{"formula": "antimony substituted for silicon at the (112)[1-10] symmetrical tilt grain boundary in C11b-structured MoSi2", "case": "solute at the most compressed Si site of the GB, 1 atom per 0.82 nm²", "xc": "DFT (r2SCAN)", "remark": "not checked against measurements", "solute segregation energy, referenced to a substitutional site in bulk MoSi2 (negative values favour segregation) [eV]": 0.30}